Calculations on a sheet of MoVS3Se in Pm (1 layer) with LDA (remark: doubtful) yield a work function Φ of 6.13 eV.
With HSE06, we obtain for the CuLa3 (100) surface in No. 62 (7.0 Å film) a work function Φ of 2.81 eV.
Calculations on a slab model of the (110) surface of Ga3RhSc4 (about 9 Å thick, with Sn for the outermost Ga) with HSE06 yield a work function Φ of 4.20 eV.
Calculations on the FLaPRh (100) surface in No. 129 (7.8 Å film) with PBEsol yield a work function Φ of 3.60 eV.
Calculations on the CuGaMn (10-10) surface in No. 189 (20.1 Å film) with HSE06 yield a work function Φ of 4.34 eV.
With GAM, we obtain for the (11-20) surface of BaCaAs2 in P-6m2 (14.2 Å film) (remark: doubtful) a work function Φ of 2.59 eV.
With HSE06, we obtain for the (110) surface of Ti2CrCo in P4/mmm (4.2 Å film) a work function Φ of 4.00 eV.
Calculations on the LaPd2Sb2Zr (11-20) surface in No. 164 (9.1 Å film) with r2SCAN yield a work function Φ of 3.65 eV.
With HSE06, we obtain for the Ge2Pd6Sb (10-10) surface in No. 189 (6.2 Å film) (remark: doubtful) a work function Φ of 4.43 eV.
With r2SCAN, we obtain for the La2RhSn4 (010) surface in No. 38 (4.6 Å film) a work function Φ of 3.27 eV.
Calculations on the (001) surface of ScPd4As2 in P42/mnm (4.0 Å film) with PBEsol yield a work function Φ of 4.78 eV.
Calculations on the AuBa6Ni (10-10) surface in No. 163 (13.3 Å film) with r2SCAN yield a work function Φ of 2.33 eV.
With r2SCAN, we obtain for the AlLuSi (110) surface in No. 63 (14.7 Å film) a work function Φ of 4.24 eV.
With r2SCAN+rVV10, we obtain for the Ge2Ni2Sr (101) surface in No. 139 (11.5 Å film) a work function Φ of 4.48 eV.
Calculations on the AuInSb (11-20) surface in No. 156 (10.1 Å film) with PBEsol yield a work function Φ of 4.49 eV.
With r2SCAN+SOC, we obtain for the Al5Fe3 (110) surface in No. 123 (4.1 Å film) a work function Φ of 4.41 eV.
Calculations on the (11-20) surface of La6NbO12 in R-3 (10.2 Å film) with HSE06 yield a work function Φ of 4.70 eV.
Calculations on a (001) film of Mg3PtPd (about 9 Å thick ({110} on the underlying tetragonal axes)) with HSE12s yield a work function Φ of 4.09 eV.
Calculations on the IrNiSi (100) surface in No. 129 (12.2 Å film) with TM yield a work function Φ of 5.16 eV.
Calculations on the Ag2Au (100) surface in No. 71 (7.1 Å film) with r2SCAN+SOC yield a work function Φ of 4.43 eV.
Calculations on a slab model of the (11-20) surface of CMoTi (about 8 Å thick, with Hf for the outermost Ti) with MS-PBEl yield a work function Φ of 3.13 eV.
Calculations on the (11-20) surface of CuCrS2 (copper chromium disulfide) in No. 160 (6.9 Å film) with AM05 yield a work function Φ of 4.73 eV.
Calculations on the HfScZn2 (110) surface in No. 123 (4.6 Å film) with HSE06 yield a work function Φ of 3.69 eV.
With HSE12s, we obtain for the ordered Sr0.5Ca0.5AuSn (11-20) surface in No. 164 (4.8 Å film) a work function Φ of 3.43 eV.
Calculations on the (10-10) surface of InBiO2 in R-3m (8.7 Å film) with PBEsol yield a work function Φ of 3.78 eV.
Calculations on the (110) surface of Co2Ni2GeSi3 in Fmm2 (6.6 Å film) with PBEsol yield a work function Φ of 4.85 eV.
Calculations on the AlCuPt2 (100) surface in No. 139 (6.0 Å film) with LDA yield a work function Φ of 5.28 eV.
Calculations on the Co5Cr (100) surface in No. 12 (11.0 Å film) with PBEsol (remark: doubtful) yield a work function Φ of 4.70 eV.
Calculations on the Ca2GePd2 (100) surface in No. 15 (9.4 Å film) with rMS-RPBEl yield a work function Φ of 2.77 eV.
With PBEsol, we obtain for the O4SbV (001) surface in No. 14 (10.3 Å film) (remark: not the ground state) a work function Φ of 4.95 eV.
With LDA, we obtain for the (100) surface of Rh3Al in I4/mmm (5.7 Å film) a work function Φ of 5.00 eV.
Calculations on the Co2CsS2 (101) surface in No. 139 (10.7 Å film) with BLYP (remark: doubtful) yield a work function Φ of 3.48 eV.